First-principles data

Zn₄Ta₂O₉ (P3̄c1) by Boltzmann equation in r2SCAN -> ratio of coherence conductivity κ_c to total lattice thermal conductivity κ_L at room temperature (BTE with the r2SCAN functional) 22.51 %, ratio of maximum to minimum directional lattice thermal conductivity at room temperature from the Boltzmann transport equation with the r2SCAN functional 1.06, lattice thermal conductivity along the least conductive direction at room temperature (BTE, r2SCAN) 2.91 W m⁻¹ K⁻¹, average frequency-normalised phonon linewidth at room temperature (Boltzmann transport, r2SCAN) 4.46 %, isotropic average of the lattice thermal conductivity at room temperature at the r2SCAN level 2.97 W m⁻¹ K⁻¹
stannite CuZn₂InS₄ (I4̄2m) by Boltzmann equation in r2SCAN+rVV10 -> ratio of coherence conductivity κ_c to total lattice thermal conductivity κ_L at room temperature (BTE with the r2SCAN functional) 1.26 %, ratio of maximum to minimum directional lattice thermal conductivity at room temperature from the Boltzmann transport equation with the r2SCAN functional 1.03, lattice thermal conductivity along the least conductive direction at room temperature (BTE, r2SCAN) 14.15 W m⁻¹ K⁻¹, average frequency-normalised phonon linewidth at room temperature (Boltzmann transport, r2SCAN) 1.26 %, orientation-averaged phonon thermal conductivity at room temperature from r²SCAN Boltzmann transport calculations 14.42 W m⁻¹ K⁻¹